Simulation summary

isolated neutral B–Sc diatomic system, lowest electronic state found, spin-unrestricted by scalar-relativistic r2SCAN => N↑ − N↓ at 0.35 Å separation 0.00, N↑ − N↓ at 0.4 Å separation 0.00, N↑ − N↓ at 0.45 Å separation 0.00, N↑ − N↓ at 0.5 Å separation 0.00, N↑ − N↓ at 0.6 Å separation 0.00, N↑ − N↓ at 0.7 Å separation 0.00
isolated neutral Sn–Sb diatomic system, lowest electronic state found, spin-unrestricted by scalar-relativistic r2SCAN => N↑ − N↓ at 0.35 Å separation 1, N↑ − N↓ at 0.4 Å separation 1, N↑ − N↓ at 0.45 Å separation 1, N↑ − N↓ at 0.5 Å separation 1, N↑ − N↓ at 0.6 Å separation 3, N↑ − N↓ at 0.7 Å separation 3
isolated neutral Sc–Xe diatomic system, lowest electronic state found, spin-unrestricted by scalar-relativistic r2SCAN => N↑ − N↓ at 0.25 Å separation 3, N↑ − N↓ at 0.4 Å separation 1, N↑ − N↓ at 0.45 Å separation 1, N↑ − N↓ at 0.5 Å separation 1, N↑ − N↓ at 0.6 Å separation 1, N↑ − N↓ at 0.7 Å separation 1
an isolated pair of neutral Ru and Os atoms, lowest electronic state found, spin-unrestricted by scalar-relativistic Hartree-Fock (remark: unlike r2SCAN's) => N↑ − N↓ at 2 Å separation 6